DFT results

amorphous form of InGaZnO₄, Zn atom (bonded to 4 O; 1.82 Å from the defect) at an O vacancy (charge 0; the missing O was bonded to 1 In and 3 Zn; nearest metals Zn at 1.6 Å, In at 1.7 Å, Zn at 1.8 Å, Zn at 2.8 Å and Zn at 3.3 Å) by r2SCAN meta-GGA (remark: not checked against measurements; a learned potential made the glass; includes a lasting rearrangement of the glass; with the core hole its sign may differ) → initial-state Zn 1s binding-energy shift (relative to its element's mean in the defect-free film) 0.52 eV, initial-state Zn 1s binding-energy shift (relative to the same atom without the defect) 0.48 eV